otherwise Cl-covered Si(001) with a (2×1) reconstruction, reaction C2H4(g) → C2H4* (addition to dangling bonds; one C atom bonds to each site) at the two atoms of one dimer (bare Ge and bare Ge), surface supercell of 2.36 nm² by r²SCAN+rVV10 -> zero-point correction to E_a from the adsorbed state -0.02 eV, ZPE correction to the apparent activation barrier, measured from the separated reactants 0.06 eV, zero-point vibrational contribution to ΔE_ads in the pre-reaction state 0.08 eV, ZPE(product) − ZPE(separated reactants) 0.11 eV
gaseous Ta(NEtMe)2, name: bis(ethylmethylamido)tantalum by B2GP-PLYP-D3(BJ)//ωB97X-D3(BJ) -> electronic energy of the quartet relative to the doublet 0.36 eV
ZnTe (F-43m), Ag on Zn's site at the intrinsic stacking fault on (111), charge -1 by DFT-r2SCAN (remark: not checked against measurements) -> dopant segregation energy at the site closest to the fault plane, taken from the side of the polar fault with the lower dopant energy, negative values meaning segregation is favored 0.000 eV
pristine Ru(0001), tricarbonyl(2,3-dimethylbutadiene)ruthenium adsorbed on a full inhibitor layer of (dimethylamino)trimethylsilane (bound by SiMe3(NMe2) → SiC5H14N* + ½ H2; 1.9 per nm²), less one molecule per cell,, supercell area of 1.57 nm² by transition-state theory on optB88-vdW//r²SCAN+rVV10 (remark: not checked against measurements; with estimated vibrations) -> Arrhenius parameter E_a of molecular desorption at 250 °C 3.51 eV, lg(k_des/s⁻¹), molecular desorption, T = 150 °C -22.0, lg(k_des/s⁻¹), molecular desorption, T = 250 °C -14.0, lg(k_des/s⁻¹), molecular desorption, T = 350 °C -8.6
amorphous InGaZnO4 (cooled at 3 K/ps), O atom (bonded to 2 In and 2 Zn; 2.63 Å from the defect) at an O vacancy (charge +2; the missing O was bonded to 1 In, 1 Ga and 1 Zn; nearest metals Zn at 2.2 Å, Ga at 2.5 Å, In at 2.7 Å, Ga at 3.2 Å and In at 3.4 Å) by DFT-r2SCAN (remark: such values missed their lab check; a learned potential made the glass) -> ¹⁷O quadrupolar coupling constant C_Q 2.67 MHz, electric field gradient asymmetry parameter 0.18
In2O3(111) (bixbyite, clean surface), Hf atom (in Cl3Hf; bonded to 3 Cl, and to 2 O of the surface) of the adsorbed product of the step HfCl4 → HfCl3* + Cl*, adsorbate coverage of 0.56 per nm² by HSE06 ΔSCF on r²SCAN+rVV10 geometries (remark: its lab check passed, but had no case like this; its calibration, in a metal, may not carry over; the product may have lower forms; less sure for a transition metal in a compound) -> Hf 4f7/2 core-electron binding energy (CEBE) from the adsorbate-free substrate's vacuum level on a scale anchored to one measured line 21.61 eV
amorphous In-Ga-Zn-O (In:Ga:Zn = 3:2:1), O atom (bonded to 2 In and 1 Ga; 3.06 Å from the defect) at interstitial H (charge -1; as a hydroxyl; nearest metals Zn at 2.6 Å, Ga at 2.6 Å, In at 2.8 Å, Ga at 2.9 Å and Zn at 3.3 Å) by HSE06 on r²SCAN geometries (remark: such values missed their lab check; a learned potential made the glass; metals trap two of the electrons, and in HSE06 such forms are almost never as stable as charge +1; includes a lasting rearrangement of the glass) -> ¹⁷O quadrupolar coupling constant C_Q 5.45 MHz
amorphous oxide of In and Zn in the atomic ratio 5:1, In atom (with a share of the trapped electrons; neighbours O at 2.15, 2.17, 2.24, 2.24 and 2.62 Å; nearest metal In at 2.76 Å; 2.96 Å from the defect) at interstitial H (charge -1; as a hydroxyl; nearest metals In at 2.5 Å, In at 2.6 Å, In at 2.6 Å, In at 2.7 Å and In at 3.0 Å) by LAK on r²SCAN geometries (remark: such values missed their lab check, which had only other elements; a learned potential made the glass; it may ionize in a larger cell; metals trap two of the electrons, and in HSE06 such forms are almost never as stable as charge +1; includes a lasting rearrangement of the glass) -> QCC C_Q for In-115 278 MHz, electric field gradient asymmetry parameter 0.57
scandium trialuminide (No. 221), C at a vacancy trap on the Sc sublattice, 4 Al and 1 Sc around C, counting Sc vacancy formation relative to pure Sc, C supplied by CH4 with loss of H2 by RPBE on rescaled r²SCAN geometries (remark: not checked against measurements; a site further from the vacancy may bind it more) -> E_sol (no ZPE) 4.75 eV, energy of solution corrected for zero-point vibrations using r2SCAN frequencies 4.21 eV
hexagonal lanthanum(III) oxide, Si-H pair (Si_La–H_i), global-minimum configuration found for each charge state by DFT-HSE06 (remark: not checked against measurements) -> hydrostatic strain-induced shift in formation energy for charge state q = 0 at ΔV/V = -1.5% -8 meV, hydrostatic strain-induced shift in formation energy for charge state q = 0 at ΔV/V = +1.5% -17 meV, change in defect formation energy at -2% biaxial strain in the (001) plane for charge state 0 -449 meV, change in defect formation energy at +2% biaxial strain in the (001) plane for charge state 0 241 meV, formation energy at -1% strain under [100] uniaxial stress relative to the unstrained crystal, charge state 0, energetically most favourable orientation -49 meV, formation energy at +1% strain under [100] uniaxial stress relative to the unstrained crystal, charge state 0, energetically most favourable orientation -2 meV
gaseous AlMe2(SiCl3), name: dimethyl(trichlorosilyl)aluminium by ωB97M-V//ωB97X-D3(BJ) -> aluminum 3p content of the orbital containing the added electron in the relaxed negative ion 54 %, aluminum 3s content of the orbital containing the added electron in the relaxed negative ion 16 %, hydrogen 1s content of the orbital containing the added electron in the relaxed negative ion 5 %, carbon 2p content of the orbital containing the added electron in the relaxed negative ion 4 %, chlorine 3p content of the orbital containing the added electron in the relaxed negative ion 4 %, portion of the geometry-optimised anion's extra-electron orbital falling outside the shells occupied in the free atoms 9 %
zinc-blende boron nitride, substitutional Cr on the B site by DD-RSH-CAM (remark: this charge state isn't settled) -> distance between Cr and its nearest neighbor N in the +1 charge state 1.75 Å, displacement of Cr from the lattice site in charge state +1 0.01 Å, distance between Cr and its nearest neighbor N in the 0 charge state 1.81 Å, displacement of Cr from the lattice site in charge state 0 0.09 Å, distance between Cr and its nearest neighbor N in the -1 charge state 1.84 Å, displacement of Cr from the lattice site in charge state -1 0.01 Å
bare W(110), reaction ZrCp(NMe2)3 → C11H22N3Zr* + H* (by C-H scission; ZrCp(NMe2)3 = (cyclopentadienyl)tris(dimethylamido)zirconium), 1.13 nm² cell by optB88-vdW//r²SCAN+rVV10 (remark: r2SCAN+rVV10 missed its lab check on barriers; crowded by its periodic images; the adsorbed molecule has a nearly broken bond) -> activation energy E_a referenced to the adsorbed state 0.58 eV
wurtzite Al0.75Sc0.25N with Zn on 4.17% of the cation sites and Si on 4.17% of the cation sites, stress-free, one quasi-random Al32Sc12Si2Zn2N48 cell, single domain by DFT-r2SCAN (remark: the same calculation in r2SCAN+rVV10 missed its lab check) -> piezoelectric strain constant d33 13.4 pm/V, piezoelectric strain constant d31 -5.0 pm/V, piezoelectric strain constant d15 -2.6 pm/V, substrate-clamped piezoelectric response d33,f along c 8.39 pm/V
H-free amorphous silicon oxycarbide with 9 at.% C (Si42C10O64 model), one H2 molecule, site of lowest insertion energy in one supercell, nearest atom of the unperturbed glass 3.05 Å from its center, tightest contact H–O 2.75 Å, thermal motion neglected by r²SCAN+rVV10 (remark: the glass is a bond-switching model) -> highest harmonic eigenfrequency of the guest with the glass immobilised 4350 cm^-1, 2nd highest harmonic frequency from the guest-only partial Hessian 230 cm^-1, rigid-host harmonic frequency ω of guest mode 3 (in descending order of frequency) 200 cm^-1, ω_harm of the guest (4th highest mode, fixed host) 170 cm^-1, ω_harm of the guest (5th highest mode, fixed host) 140 cm^-1
a free-standing (010) film of 6 cation layers cut from monoclinic (P21/c) HfO2, at +3% biaxial strain, bare by PBEsol in Quantum ESPRESSO on r²SCAN+rVV10 geometries (remark: not checked against measurements) -> γ_surf (mean of both faces, relative to the equally strained crystal) 1.68 J/m2